Hf$_{0.5}$Zr$_{0.5}$O$_2$ (polar orthorhombic, No. 29) doped with La and Mo on 12.5% and 6.25% of the cation sites respectively, stress-free, one quasi-random Hf13Zr13La4Mo2O64 cell / r2SCAN (remark: not checked against measurements; uncertain, as one strain is very soft) / Hill bulk modulus 149 GPa / Hill shear modulus 73 GPa
polar orthorhombic (Pca21) ZrO2 with Eu on 6.25% of the cation sites and compensating vacancies on 1.56% of the O sites, stress-free, one quasi-random Zr30Eu2O63 cell / HSE06 (remark: not checked against measurements) / Hill bulk modulus 206 GPa / Hill shear modulus 97 GPa
Tm-substituted polar orthorhombic HfO$_2$ with Tm on 6.25% of cation sites and 1.56% of the O sites vacant to compensate it, stress-free, one quasi-random Hf30Tm2O63 cell / HSE06 (remark: not checked against measurements) / Hill bulk modulus 213 GPa / Hill shear modulus 109 GPa
Hf$_{0.5}$Zr$_{0.5}$O$_2$ (polar orthorhombic, No. 29) doped with Ba and W on 6.25% and 6.25% of the cation sites respectively, stress-free, one quasi-random Hf14Zr14Ba2W2O64 cell / r2SCAN (remark: not checked against measurements; uncertain, as one strain is very soft) / Hill bulk modulus 142 GPa / Hill shear modulus 75 GPa
tetragonal HfO$_2$:Sr,Mo (P42/nmc, 6.25% Sr and 6.25% Mo relative to all cations), stress-free, one quasi-random Hf28Sr2Mo2O64 cell / r2SCAN+rVV10 (remark: not checked against measurements; the tetragonal cell is distorted, and is tetragonal only on average) / Hill bulk modulus 211 GPa / Hill shear modulus 62 GPa
tetragonal (P42/nmc) ZrO2 with Ca on 6.25% of the cation sites and Mo on 6.25% of the cation sites, stress-free, one quasi-random Zr28Ca2Mo2O64 cell / r2SCAN+rVV10 (remark: not checked against measurements) / Hill bulk modulus 172 GPa / Hill shear modulus 47 GPa
Gd- and F-doped o-HfO$_2$ (Pca2₁), Gd on 12.5% of cation sites and F on 6.25% of anion sites, stress-free, one quasi-random Hf28Gd4O60F4 cell / r2SCAN (remark: not checked against measurements) / Hill bulk modulus 212 GPa / Hill shear modulus 104 GPa